DFT results

Formula & Space group & Case & Method & Remark & Electron effective mass [mₑ] & measured \\
\hline
Sc2GaBiO6 & Cm & - & DFT-r2SCAN & - & 1.11 & - \\
wurtzite CdTe & P6_3mc, no. 186 & -3% (0001) biaxial strain & DFT-r2SCAN & - & 0.09 & unstrained CdTe (zincblende, F-43m): electron mass 0.11 m_e (300 K) \\
RuTiTe & F-43m, no. 216 & - & rSCAN & - & 0.64 & - \\
SbI3 & P63 & -3.6% uniaxial strain along [11-20], other dimensions held & r²SCAN+D3(BJ) & - & 0.45 & - \\
ordered Mg0.25Cd0.25Zn0.5S & P3m1, no. 156 & -1% uniaxial deformation along [0001] & DFT-PBEsol & doubtful: the cell isn't fully relaxed & 0.16 & - \\
HfTi3O8 & Immm & +0.75% biaxial strain in the (001) plane & GFN1-xTB (tight binding) & doubtful & 2.06 & - \\
TaKO3 & Pm-3m, no. 221 & - & DFT (LDA) & - & 0.38 & electron mass 0.8 m_e (perovskite, density-of-states, Seebeck coefficient) \\
Sr2GaNbO6 & P4/mmm & - & AM05 & - & 0.39 & - \\
TiAl2SrO6 & R32, no. 155 & under an applied pressure of 1.5 GPa & DFT-PBEsol & doubtful & 1.60 & - \\
ordered AlP0.25Sb0.25As0.5 & I-4, no. 82 & +0.8% (110) biaxial strain & DFT-r2SCAN & - & 0.29 & - \\
ordered Ge0.625Si0.375 & P3m1, no. 156 & - & DFT-PBE & doubtful & 0.11 & - \\
PbGe2SeTe2 & P3m1, no. 156 & - & DFT (LDA) & - & 0.20 & - \\
BiS2 & C2/m & +0.8% uniaxial strain along [100] & DFT-PBEsol & - & 0.35 & - \\
ordered GaTe0.25Se0.75 & P3m1, no. 156 & [1-100]–[0001] shear strain: +1.5% & DFT (LDA) & doubtful: the gap is so narrow that the bands may be inverted & 0.06 & - \\
ordered Ga0.6Al0.4Sb & Imm2, no. 44 & - & PBE+D3+SOC & doubtful & 0.04 & - \\
ordered Sn0.5Ge0.5S0.25Se0.75 & Pm, no. 6 & - & revPBE & - & 0.30 & - \\
In4TeSeS2 & P3m1 & - & r²SCAN+D3(BJ)+SOC & - & 0.14 & - \\
GaSbS3 & C2/m, no. 12 & - & DFT (LDA) & doubtful & 0.48 & - \\
La4LuSc3O12 & P-1 & +2% uniaxial strain along [001], other dimensions held & DFT-PBEsol & - & 1.42 & - \\
rock-salt LiBr & Fm-3m & at 0.5 GPa & DFT-PBEsol & - & 0.34 & - \\
demicheleite-(Cl) (BiSCl) & Pnma, no. 62 & - & DFT (LDA) & - & 0.94 & - \\
ordered CuIn0.5Al0.5O2 & R-3m, no. 166 & - & DFT-PBE & - & 0.53 & - \\
Zr3Si3N8 & C2, no. 5 & - & DFT-r2SCAN & - & 0.72 & - \\
defect chalcopyrite Ga2HgSe4 & - & -2% (110) biaxial strain & DFT-r2SCAN & - & 0.14 & - \\
SnHfSr2O6 & I4/m, no. 87 & - & DFT-r2SCAN & - & 0.40 & - \\
BAl2PAs2 & Imm2, no. 44 & - & MS2 & doubtful & 0.35 & - \\
HfZr2TiO8 & I-42m & - & mBJ & - & 3.71 & - \\
TiBaO2S & Pm, no. 6 & - & DFT-r2SCAN & doubtful & 1.10 & - \\
ordered In0.5Al0.5N & P3m1, no. 156 & +1% (0001) biaxial strain & DFT-PBEsol & - & 0.14 & - \\
SnZrMg4O8 & P2/m, no. 10 & (001) plane strained biaxially by +4.5%, remaining dimensions unchanged & rev-vdW-DF2 & - & 0.37 & - \\
Hf2PbBaO6 & P4/mmm, no. 123 & - & DFT-r2SCAN & - & 0.82 & - \\
PtZrS2Se2 & - & sheet & DFT-PBEsol & - & 0.41 & - \\